{"formula": "orthorhombic IrTaSi2(010) slab", "sg": "Pmn21", "case": "film 11.2 angstroms in thickness", "xc": "DFT-PBE", "density of states within about 0.2 eV of the Fermi level [states/eV per atom]": 0.629}
{"formula": "trigonal MoGeC2", "sg": "P3m1", "xc": "DFT-PBEsol", "density of states within about 0.2 eV of the Fermi level [states/eV per atom]": 0.422}